DFT-PBEsol run on Bi2SbTe(11-20) (space group R-3m), 9.2 Å film (remark: doubtful) finished: average DOS within approximately ±0.2 eV of the Fermi level = 0.457 states/eV per atom
DFT-PBEsol run on PdCu2 (space group I4/mmm) finished: average DOS within approximately ±0.2 eV of the Fermi level = 0.288 states/eV per atom, Fermi velocity averaged over the Fermi surface = 8.333 10⁵ m/s
DFT-r2SCAN run on Hf2Co2In(100) (space group P4/mbm), 3.5 Å film finished: average DOS within approximately ±0.2 eV of the Fermi level = 0.798 states/eV per atom
optB88-vdW run on SrSiAs2O8, (100) film, about 12 Å thick (on the ordered crystal's own axes), with S for the outermost O finished: average DOS within approximately ±0.2 eV of the Fermi level = 0.367 states/eV per atom